First-principles data

Calculations on trigonal ZrTa2Si3 (space group P-3m1) with MACE-MPA-0 (machine-learned potential) yield a volume per atom of 17.4 Å^3/atom.